DFT results

| Crystal | Case | Theory | Remark | Lower principal strain of the electrode to fit the film (positive if tensile) [%] | Higher principal strain of the electrode to fit the film (positive if tensile) [%] |
|---|---|---|---|---|---|
| a shorted capacitor of polar (Pca21) Hf0.5Zr0.5O2 (111) between Ru(0001) electrodes | 4 cation planes thick, ordered alloy, hcp Ru strained to fit the film, abrupt single-domain model, polarization counted from cubic fluorite | r2SCAN+rVV10 | not checked against measurements | -0.1 | 2.6 |
| FE Hf0.5Zr0.5O2(111) (Pca2_1) between Si-terminated CoSi2(111) plates with no voltage across them | 6 cation planes thick, ordered alloy, fluorite-type CoSi2 strained to fit the film, abrupt single-domain model, polarization counted from cubic fluorite | r2SCAN+rVV10 | not checked against measurements | -4.9 | -2.4 |
| a shorted capacitor of tetragonal (P4mm) BaTiO3 (001) between Fe(001) electrodes | 17 cation planes thick, ending in TiO2, bcc Fe strained to fit the film, abrupt single-domain model | r2SCAN+rVV10 | not checked against measurements | -1.9 | -1.9 |
| MFM capacitor at 0 V (ferroelectric: Pca21 Hf0.5Zr0.5O2 (111), both electrodes: Ir (111)) | 6 cation planes thick, ordered alloy, fcc Ir strained to fit the film, abrupt single-domain model, polarization counted from cubic fluorite | r2SCAN+rVV10 | not checked against measurements | -0.8 | 1.8 |
| tetragonal P4mm BaTiO3(001) ferroelectric capacitor with Pt(001) electrodes under short-circuit boundary conditions | 17 cation planes thick, ending in TiO2, at -1% biaxial strain, fcc Pt strained to fit the film, abrupt single-domain model | r2SCAN+rVV10 | not checked against measurements | -0.2 | -0.2 |
| FE ZrO2(001) (Pca2_1) between Co-terminated CoSi2(001) plates with no voltage across them | 8 cation planes thick, fluorite-type CoSi2 strained to fit the film, abrupt single-domain model, polarization counted from cubic fluorite | r2SCAN+rVV10 | not checked against measurements | -4.7 | -0.7 |
| wurtzite-phase Al0.67Sc0.33N(0001) layer between two aluminum (001) contacts held at the same potential | 8 cation planes thick, ordered alloy with zigzag chains of the rarer cation, fcc Al strained to fit the film, abrupt single-domain model | r2SCAN+rVV10 | not checked against measurements | 0.0 | 4.5 |
| wurtzite AlN(0001) sandwiched between short-circuited Ru(0001) electrodes | 6 cation planes thick, hcp Ru strained to fit the film, abrupt single-domain model | r2SCAN+rVV10 | not checked against measurements | -0.5 | -0.5 |